{"compound": "AgAlSeSO8", "space_group": "C2/m", "system": "C2/m order with 0% unlike pairs", "method": "HSE06", "volume [Å³ per atom]": 13}